| Compound | Symmetry | Case | Theory | Mean lattice constant a (of the host's cell) [Å] |
|---|---|---|---|---|
| copper | Fm-3m, no. 225 | ordered alloy with Zr substituting for 1 of 16 Cu atoms, neutral Cu15Zr cell of symmetry Fmmm | DFT (PBEsol) | 3.635 |
| germanium | Fd-3m, no. 227 | ordered alloy with C substituting for 1 of 16 Ge atoms, cell formula Ge15C, SG F-43m, charge 0 | r2SCAN meta-GGA | 5.555 |
| titanium(III) nitride | Fm-3m, no. 225 | ordered alloy with B substituting for 1 of 8 N atoms, neutral Ti8N7B cell of symmetry Fm-3m | r2SCAN meta-GGA | 4.261 |
| wolfram | Im-3m, no. 229 | ordered alloy with Ca substituting for 1 of 16 W atoms, neutral W15Ca supercell, space group Pm-3m | r2SCAN meta-GGA | 3.186 |
| Mo | Im-3m | ordered alloy with Ca on 1 of 16 Mo sites, neutral Mo15Ca cell of symmetry Pm-3m | RPBE | 3.201 |